fluorinated (001) surface of monoclinic HfO2 with a bridging F coverage of 7.6 nm⁻², F atom (in F5Mo; bonded to Mo; F-Mo 1.85 Å) of reacted MoF6 (split into F5Mo (on Hf and O) and F (on Hf)), surface concentration Γ = 0.95 nm⁻² by r²SCAN ΔSCF on r²SCAN+rVV10 geometries (remark: not checked against measurements; one of several forms of this termination; the surface is metastable, as it has a lower form; other products may be lower) → initial-state part of the F 1s shift (relative to F bonded to Mo in gaseous MoF6) -0.75 eV
orthorhombic HfO2(100) on amorphous SiO2, Hf atom (bonded to 7 O at 2.00 to 2.30 Å; 3.0 Å from the defect's centre; 1.1 Å into the orthorhombic HfO2 from the interface) at interstitial H (charge +1; 1.4 Å into the amorphous SiO2 from the interface) in a stack by r²SCAN ΔSCF on HSE06 geometries (remark: atoms' shifts narrowly missed their lab check; one small model of the interface; the frozen core made Hf's shifts 21% too large in test molecules) → core-level Hf 4f binding-energy shift (relative to the mean line inside the orthorhombic HfO2 without the defect) 0.70 eV
the reaction Pt(CH3)3Cp(g) + CH3CH2I(g) + 2 H2(g) → Pt(s) + CpH(g) + C2H4(g) + 3 CH4(g) + HI(g) by ωB97M(2) with measured sublimation enthalpies (remark: the same calculation in ωB97M-V missed its lab check) → reaction enthalpy at 298 K -2.25 eV
amorphous 1:3:6 indium-gallium-zinc oxide, O atom (bonded to 2 In and 1 Zn at 1.95 to 2.13 Å), undefected host, quenched structure no. 7 by r2SCAN meta-GGA (remark: such values missed their lab check; a learned potential made the glass) → quadrupole coupling C_Q of ¹⁷O 2.49 MHz, field-gradient asymmetry η 0.32
4H-SiC, Ba on the C site (BaC), 4H structure, defect on C_h with net charge +2 and 2 unpaired electrons, carrier scattering not included, mean over crystal directions by PBEsol (partly with r²SCAN force constants) + T-matrix and Boltzmann transport (remark: the same calculation in r2SCAN missed its lab check on dopants that give free carriers; the defect's scattering is probably a little low; leaves out scattering by the defect's spin or reorientation; from a small supercell, whose images affect the defect strongly; sensitive to a small gap between the defect's levels) → threshold defect concentration (lowering the lattice thermal conductivity at 300 K by 10%) 1.4e+18 cm⁻³, threshold defect concentration (lowering the lattice thermal conductivity at 300 K by 50%) 2.7e+19 cm⁻³
wurtzite GaN (P63mc), Mn on the Ga site neighboring B on the Ga site (MnGa–BGa), charge +2, Cs symmetry, atom: the defect's B, with 3 N as neighbours by r2SCAN meta-GGA → single-atom (Einstein) wavenumber (stiffest axis, with all other atoms held) 806 cm-1, single-atom (Einstein) wavenumber (middle axis, with all other atoms held) 797 cm-1, single-atom (Einstein) wavenumber (softest axis, with all other atoms held) 613 cm-1
In4AsP3 (P-43m), Bi on the P site (BiP), ordered alloy, under the most favorable growth conditions for the defect, Δμ_Bi = 0 eV and Δμ_P = -0.62 eV relative to the elemental phases by r²SCAN+rVV10 with HSE06 band edges (remark: not checked against measurements) → formation energy with Fermi level at valence band top (charge 0) 0.49 eV, formation energy with Fermi level in mid gap 0.49 eV
amorphous Ga-Zn oxide (Ga:Zn = 1:1), O atom (bonded to 1 Ga and 2 Zn; 3.61 Å from the defect) at interstitial H (charge -1; as a hydroxyl; nearest metals Zn at 2.4 Å, Zn at 2.5 Å, Ga at 2.6 Å, Ga at 2.7 Å and Zn at 2.7 Å) by HSE06 on r²SCAN geometries (remark: such values missed their lab check; a learned potential made the glass; metals trap two of the electrons; includes a lasting rearrangement of the glass) → quadrupole coupling C_Q of ¹⁷O 5.53 MHz
bond scission of adsorbed SiBrCH3 that gives SiCH3* and Br* on molybdenum (110) by RPBE//rev-vdW-DF2 (remark: not checked against measurements) → reaction energy (each species adsorbed separately) -1.74 eV
perovskite SrZrO3 with 1 Zr replaced by Si in a supercell of 8 formula units, unstressed R-3 structure, pseudo-cubic axes ordered a ≤ b ≤ c by PBEsol on r²SCAN+rVV10 geometries (remark: this method missed its lab check) → optical permittivity along a 4.63, optical permittivity along b 4.63, optical permittivity along c 4.63
CH3O on the Ru(0001) surface at a trimethylenemethane precoverage of 2.9 nm⁻², 1.02 nm² cell, tmm: trimethylenemethane by rev-vdW-DF2 → shortest bond from adsorbate O to surface Ru 2.15 Å, C-H bond length within the adsorbate 1.10 Å, C-O bond length within the adsorbate 1.42 Å
reaction Hf(N(CH3)2)3(Cp)* → Hf(N(CH3)2)2(Cp)* + N(CH3)2* on Hf/N-terminated HfN(100) by harmonic transition-state theory on RPBE//rev-vdW-DF2 (remark: only an estimate, as no saddle converged) → log10 of the backward rate constant in s⁻¹ (300 °C, per site at unit coverages) -3.9, log10 of the reaction probability per collision from the gas (300 °C) -18.7
hexagonal La2O3 (P-3m1), Al on La's site next to Y on La's site, charge -1, spin 1/2, about Cs symmetry, nucleus: Al with 4 O at 1.78 to 1.82 Å, 1 Y at 3.19 Å and 2 La at 3.24 Å, part of the defect, 3.19 Å from the atom with the most spin by DD-PBE0 on HSE06 geometries (remark: the isotropic part lacks core polarization) → isotropic ²⁷Al hyperfine coupling a 17.0 MHz, axial ²⁷Al hyperfine coupling b (A∥ = a + 2b) 0.44 MHz
Si vacancy near the interface of HfO2/SiO2 on Si0.75Ge0.25(001) strained in-plane to Si, 7.3 Å into the Si0.75Ge0.25 from interface 4, the lower (001) face of Si0.75Ge0.25 against SiO2, at a site bonded to 1 Ge + 3 Si, Fermi level at the VBM of Si0.75Ge0.25, against Si by r2SCAN meta-GGA (remark: one site in one model; a nearby site is lower; a lower state of another sort isn't counted; includes a wider rearrangement of the stack; not checked against measurements) → formation energy (charge 0) 3.44 eV
gaseous SnMe2(NMe2), name: (dimethylamido)dimethyltin by binary-encounter-Bethe (BEB) theory on G0W0 levels//ωB97X-D3(BJ) (remark: not checked against measurements) → total electron-impact ionization cross section at 50 eV 19.5 Å², total electron-impact ionization cross section at 70 eV 20.1 Å², total electron-impact ionization cross section at 100 eV 19.2 Å², total electron-impact ionization cross section at 200 eV 14.7 Å², total electron-impact ionization cross section at 500 eV 8.42 Å², total electron-impact ionization cross section at 1000 eV 5.05 Å²
clean silicon (100) surface with p(2×2) dimer buckling, band of the C-H stretch of CH3 bonded to N (the lower in wavenumber of 2 such; one mode per cell) at the reacting site after the step HfCp(NMe2)3 → Hf(C5H5)(NMe2)2* + NMe2*, simulation cell of 1.2 nm² by DFT (PBEsol) (remark: not checked against measurements; the product may have lower forms) → infrared intensity (per cell, field normal to the surface) 0.0 km/mol
reaction CH* → C* + H* on Co/Si-terminated CoSi(100) precovered with 15.4 Si per nm², A = 1.17 nm² by RPBE//rev-vdW-DF2 (remark: not checked against measurements; the surface itself rearranges; the layer rearranges into a higher form than its reference, and a lower one may exist) → reaction energy (each species adsorbed separately) 0.77 eV
α-AlF3(01-12) with a single AlF3 ad-unit, ligand transfer F* + TiCl4 → Cl* + TiFCl3, which hands Cl to the added Al atom (originally bonded to 5 F; already with 1 Cl in place of as many F), cell area 1.92 nm² by HSE06-D3(BJ)//r²SCAN+rVV10 (remark: r2SCAN+rVV10 missed its lab check on barriers; a higher saddle may lie on the way; a lower path may exist; the barrier may be largely the molecule's release from another site) → activation barrier (from the adsorbed state) 1.69 eV, transition-state energy (relative to the separated reactants) 0.14 eV, reverse barrier (from the adsorbed products) 1.62 eV, overall barrier (largest rise from any state to a later one, desorption included) 1.85 eV
NH2O⁻-induced splitting of the Si–N bond of the water-solvated silicon nitride cluster Si(NH2)3-N(SiH3)2, explicit solvation by 3 further H2O, 1 mol dm⁻³ etchant, by an associative mechanism by ωB97M-V/SMD//B3LYP-D4 (remark: this method missed its lab check) → electronic energy of the product complex relative to the separated reactants -79.1 kJ/mol
SiH2Cl2* dissociation into SiH2Cl* and Cl* on the Si-terminated (112) surface of tetragonal WSi2 with 18.5 preadsorbed W atoms per nm², A = 1.24 nm² by harmonic transition-state theory on rev-vdW-DF2 (remark: this method missed its lab check on clean surfaces' barriers; an adsorbed state may be short-lived; the layer is metastable; only an estimate, as no saddle converged; further bonds break past the saddle) → log10 of the backward rate constant in s⁻¹ (300 °C, per site at unit coverages) 1.9
ferroelectric LiNbO3 (R3c), Fe on the Li site (FeLi) by r²SCAN with HSE06 band edges (remark: such peaks were too low in GaN; this method missed its lab check on levels) → emission peak if radiative (hole capture at charge +1) 2.52 eV
the reaction OCCH2CC(O)O* → CCH2CC(O)O* + O* on Ir(100) by r²SCAN+rVV10//rev-vdW-DF2 (remark: not checked against measurements) → reaction energy (each species adsorbed separately) -0.18 eV
amorphous oxide of Ga and Zn in the atomic ratio 2:1, Ga atom (with a share of the trapped electrons; neighbours O at 1.87, 1.94 and 1.95 Å; nearest metal Zn at 2.33 Å; 5.92 Å from the defect) at interstitial H (charge -1; as a hydroxyl; nearest metals Zn at 2.3 Å, Ga at 2.4 Å, Zn at 2.9 Å, Ga at 2.9 Å and Ga at 3.1 Å) by r2SCAN meta-GGA (remark: not checked against measurements; a learned potential made the glass; metals trap two of the electrons; includes a lasting rearrangement of the glass; without the cell's charged background, about 0.2 eV higher per unit of positive charge; with the core hole its sign may differ) → initial-state Ga 1s binding-energy shift (relative to its element's mean in the defect-free film) -0.53 eV, initial-state Ga 1s binding-energy shift (relative to the same atom without the defect) -0.76 eV
ZnInGaO4 (R3m), As on O's site, ordered model, (1 Ga + 3 Zn)-coordinated O site, charge -1, no free-carrier scattering, 1e20 defects/cm³ by PBEsol (partly with r²SCAN force constants) + T-matrix and Boltzmann transport (remark: the same calculation in r2SCAN missed its lab check on dopants that give free carriers; the change in the bonds probably reaches beyond the atoms calculated; the real, disordered material conducts heat much less well) → mean phonon-defect scattering rate from the mass change alone (0.5 THz) 0.0047 ns⁻¹, mean phonon-defect scattering rate from the mass change alone (1 THz) 0.082 ns⁻¹, mean phonon-defect scattering rate from the mass change alone (1.5 THz) 0.50 ns⁻¹, mean phonon-defect scattering rate from the mass change alone (2 THz) 2.3 ns⁻¹, mean phonon-defect scattering rate from the mass change alone (3 THz) 17 ns⁻¹, mean phonon-defect scattering rate from the mass change alone (4 THz) 21 ns⁻¹
product-side complex on the gas-phase ligand-exchange pathway from WH2(O)F2 + BH3 to WH3(O)F + BH2F, singlet state by ωB97X-V → W-B distance (additional bond between the two reactants) 2.58 Å, W-B Mayer bond order (additional bond between the two reactants) 0.20, W-H distance (additional bond between the two reactants) 1.87 Å, W-H Mayer bond order (additional bond between the two reactants) 0.44, F-B distance (additional bond between the two reactants) 1.50 Å, F-B Mayer bond order (additional bond between the two reactants) 0.70
gas-phase reaction Ga(CF3)Cl2 → GaCl2 + CF3 by a collision-limit estimate on CCSD(T)//PBE0-D3(BJ) (remark: not checked against measurements) → log10 of an upper bound on the high-pressure rate constant in s⁻¹ (200 °C) -12.3, log10 of an upper bound on the high-pressure rate constant in s⁻¹ (300 °C) -6.9, log10 of an upper bound on the high-pressure rate constant in s⁻¹ (400 °C) -3.0
zinc-blende GaAs, Li interstitial neighboring Mg on the Ga site (Li_i–Mg_Ga), charge 0, atom: Mg with 4 As at 2.52 to 2.60 Å and 1 Li at 2.89 Å, part of the defect by HSE06 ΔSCF on r²SCAN geometries (remark: such values missed their lab check, which had only other elements; one k-point can split like atoms by about 0.3 eV; the frozen core may make Mg's shifts 10 to 20% too large) → core-level Mg 2p binding-energy shift (relative to Mg on Ga's site at charge -1) 0.37 eV
pristine TiN(100) surface, reaction SiMe3(NHSiMe3) → SiMe3* + NHSiMe3* (dissociative adsorption), surface supercell of 1.16 nm² by RPBE//r²SCAN+rVV10 (remark: r2SCAN+rVV10 missed its lab check on barriers; crowded by its periodic images; its electronic state is in doubt) → activation barrier (from the adsorbed state) 1.20 eV, transition-state energy (relative to the separated reactants) 2.02 eV, reverse barrier 0.05 eV, overall barrier (largest rise from any state to a later one) 2.02 eV
amorphous oxide of In and Zn in the atomic ratio 1:2, O atom (bonded to 2 In and 2 Zn; 3.36 Å from the defect) at interstitial H (charge -1; as a hydroxyl; nearest metals Zn at 2.5 Å, In at 2.8 Å, Zn at 2.9 Å, Zn at 3.1 Å and In at 3.1 Å) by HSE06 on r²SCAN geometries (remark: such values missed their lab check; a learned potential made the glass; it may ionize in a larger cell; metals trap two of the electrons, and in HSE06 such forms are almost never as stable as charge +1) → quadrupole coupling C_Q of ¹⁷O 4.87 MHz
hydroxylated rutile-SnO2(110) carrying 4.7 terminal OH nm⁻² and 4.7 bridging OH nm⁻², reaction O-H* + InEt3 → O-InEt2* + C2H6 (first ligand exchange), surface supercell of 1.29 nm² by transition-state theory on rev-vdW-DF2//r²SCAN+rVV10 (remark: r2SCAN+rVV10 missed its lab check on barriers; a lower path may exist; charge probably enters the slab's conduction band, so it's sensitive to the k-mesh and method; other bonds change too; sensitive to the slab's thickness) → log10 of the rate constant of crossing the barrier in s⁻¹ (from the adsorbed state, 100 °C) 8.4, log10 of the rate constant of crossing the barrier in s⁻¹ (from the adsorbed state, 200 °C) 9.3, log10 of the rate constant of crossing the barrier in s⁻¹ (from the adsorbed state, 300 °C) 9.9, log10 of the rate constant of crossing the barrier in s⁻¹ (from the adsorbed state, 400 °C) 10.4
a-SiO2 surface with an areal OH density of 4.1 × 10¹⁴ cm⁻², reaction O-H* + O-SnMe3* → (O)2SnMe2* + CH4 (later ligand exchange; following O-H* + SnMe4 → O-SnMe3* + CH4; the grafted Sn is bonded to one O of the surface), simulation cell of area 1.45 nm² by HSE06-D3(BJ)//r²SCAN+rVV10 with a CCSD(T) cluster correction (remark: r2SCAN+rVV10 missed its lab check on barriers; may be largely strain; one patch of a glass that a learned potential made) → activation barrier 1.62 eV, reverse barrier (from the adsorbed products) 2.12 eV
HfZrO4 (Pc), Ti on the Hf site neighboring Mg on the Hf site (TiHf–MgHf), polar orthorhombic phase, Hf and Zr in alternate (001) planes, charge -1, spin 1/2, about C1 symmetry, nucleus: O with 2 Zr at 2.04 to 2.15 Å and 1 Hf at 2.15 Å, 2.81 Å from the atom with the most spin by HSE06 hybrid DFT (remark: this charge is never the stable one) → net p spin on the atom (in its PAW sphere) 0.020 electrons